Calculated properties

According to PBEsol, monoclinic LiZn<sub>2</sub>GaO<sub>4</sub> [Pc] (compare: mixture) has a volume in PBEsol of 11.24 Å³ per atom and a formation energy in PBEsol of -1.770 eV per atom.

According to PBE, a polycrystal of Cu + 0.088% Zr with 150 nm grains separated by Σ5(310) boundaries has a segregation energy of -1.80 eV.

At the r2SCAN level, the (11-2) surface of brannerite-type MgV2O6 [C2/m] shows a surface energy of 0.94 J/m².

At the r2SCAN level, HoPd2Si2 [I4/mmm] shows a density of 8.57 g/cm³, an energy above competing phases of -76 meV/atom and a states at Fermi level of 0.43 per eV per atom.

According to r2SCAN, Mg2GaB3 [P3m1] (no spin) has a volume of 11.7 Å³ per atom.

At the a fit to the RPA's screening (on r2SCAN's bands) level, rhombohedral AgCdInS<sub>3</sub> [R3m] shows an inverse range of the screening of 1.26 Å⁻¹.

When ScP (Fm-3m) is measured, the density is 3.28 g/cm³ (X-ray) and the cohesive energy is 1062 kJ/mol (heats of formation). According to r2SCAN+rVV10, ScP [F-43m] has a density of 2.45 g/cm³ and a cohesive energy of 5.01 eV/atom.

At the r2SCAN level, tetragonal ZrTa<sub>4</sub>C<sub>5</sub> [I4/m] shows a net moment of 0.00 μB per atom.

At the PBE level, CsCl-type HfIr shows a volume of 17.8 Å³ per atom.

At the r2SCAN+rVV10 level, Rb2PtI4 [P4/mmm] shows a density of 4.72 g/cm³, an energy above competing phases of 46 meV/atom and a cohesive energy of 2.97 eV/atom.

According to r2SCAN+rVV10, tetragonal KBePS<sub>4</sub> [I-4] has an energy of formation of -0.92 eV per atom.

According to r2SCAN, a (110) slab of full-Heusler Fe<sub>2</sub>TiSi (without spin polarization) has a work function of 4.42 eV.

According to HSE06, rhombohedral PbPo(BO<sub>3</sub>)<sub>2</sub> [R-3] has a computed least direct gap of 4.52 eV.

At the r2SCAN level, spinel cadmium thioaluminate [Fd-3m] shows a net moment of 0.00 μB per atom.

At the r2SCAN+rVV10 level, Cs6Pb2O5 [C2/m] shows a volume of 28.8 Å³ per atom.

At the r2SCAN level, orthorhombic LaYNi<sub>3</sub> [Cmc2<sub>1</sub>] shows an energy of formation of -0.30 eV per atom.

At the VASP (PBEsol with hybrid band edges) level, InSe–GaSe mixed crystal with 20% GaSe and Cd impurities at a density of 10^17.6 cm⁻³ (growth conditions: 650 °C, anion share 0.78) (remark: an upper limit) shows a log10 of the holes per cm³ of 0.0000.

According to r2SCAN+rVV10, a (0001) slab of trigonal Ti<sub>2</sub>CO<sub>2</sub> [P-3m1] has a surface energy of 0.22 J/m².

When FeSi (phase not stated) is measured, the saturation moment per atom is 0.1 μB (5 K, disordered alloy, per Fe atom, magnetisation measurements). At the r2SCAN level, ε-iron monosilicide [P2<sub>1</sub>3] (remark: the magnetic order is undecided) shows a largest atomic moment of 1.20 μB, a magnetisation of 0.56 T and a size of the spin polarisation at Fermi level of 82 %.

At the r2SCAN+rVV10 (on a learned potential's structures, which DFT didn't relax again where its forces were small, with any size correction from that potential's own relaxations) level, orthorhombic Li<sub>2</sub>NH (lithium imide) [Pnma] (ion: Li, by: vacancy, directions: 3) shows a migration barrier for Li by vacancies in all three directions of 0.41 eV.

In experiments on GeO2 (rutile, P42/mnm), the band gap is 4.68 eV. In experiments on GeO2 (α), the density is 6.239 g/cm³. At the HSE06+D3 level, orthorhombic GeO<sub>2</sub> (germania) [Pmmn] shows a computed least direct gap of 4.64 eV and a density of 5.70 g/cm³.

According to our DFT code (PBEsol), HfO2: monoclinic HfO2 with 1 Si and 2 H added, and 1 Hf and 1 O removed, in charge state −2, structure ad9817 has an energy from the start of -1.90 eV.

According to PBE, a (10-10) slab of hexagonal Th<sub>5</sub>Sn<sub>3</sub> [P6<sub>3</sub>/mcm] has a surface energy of 1.15 J/m².

According to r2SCAN, tetragonal LaRuGe<sub>3</sub> [I4mm] has an energy of formation of -0.66 eV per atom.

At the HSE06+D3 level, orthorhombic TlGeON [Pca2<sub>1</sub>] shows a computed band gap of 3.47 eV.

At the r2SCAN level, antiperovskite Tb<sub>3</sub>SnC (remark: 4f moments left out) shows a net moment of 0.00 μB per atom.

At the PBEsol level, monoclinic NaLuO<sub>2</sub> [C2/m] shows an energy of formation of -2.84 eV per atom.

According to DD-r2SCANH with spin-orbit coupling, Rb2ZnHfO4 [I-4] has a computed band gap of 6.39 eV.

According to r2SCAN+rVV10, hexagonal Ba<sub>3</sub>ScTe<sub>5</sub> [P6<sub>3</sub>/mcm] has a volume of 34.2 Å³ per atom.

At the r2SCAN+rVV10 level, Ba2CdTeO6 [Fm-3m] shows a volume of 14.5 Å³ per atom.

At the r2SCAN+rVV10 level, a (131) slab of orthorhombic InCl (indium(I) chloride) [Cmcm] (remark: perhaps lowered by a distortion) shows a surface energy of 0.18 J/m².

At the r2SCAN level, hexagonal Nb<sub>2</sub>HSe<sub>4</sub> [P-6m2] shows a net moment of 0.13 μB per atom.